Calculated properties

| Crystal | Space group | Case | Theory | Calculated direct band gap [eV] |
|---|---|---|---|---|
| ZnMg2O3 | Immm, no. 71 | ε_biax = -1% in the (010) plane | GLLB-SC | 5.636 |